Calculated properties

formula; system; method; remark; ionisation potential shift relative to the clean slab (measured from the bulk valence band maximum, averaged over the two faces) [eV]
a free-standing (112) film of 8 cation layers cut from tetragonal (P42/nmc) ZrO2; indexed on a 3.6 × 3.6 × 5.2 Å cell, with 1 × (O replaced by NH) on each face per 37 Å² cell; one-shot HSE06 on r²SCAN+rVV10 orbitals and geometries; "not checked against measurements; the bare film is only metastable; sensitive to the arrangement of H"; -0.56